Simulation summary

Crystal, Symmetry, Case, Theory, Remark, N(E) within ~0.4 eV of E_F [states/eV per atom]
Ti3TaAl4, "C2/m, monoclinic", -, HSE06, -, 0.506
AuIn2, Fm-3m, "Gd substituting for In, 1 in 16", r2SCAN, doubtful, 0.343